[HSE06+D3] AgI [Pnma]: calculated least direct gap = 2.28 eV, calculated band gap with spin-orbit coupling = 2.08 eV, density = 6.80 g/cm³, energy above competing phases = 9 meV/atom; vs experiment: AgI (iodyrite (hexagonal), P63mc): density 5.6 g/cm³; AgI (phase not stated): band gap 2.8 eV (298 K); AgI (wurtzite, P63mc): band gap 2.8 eV (300 K)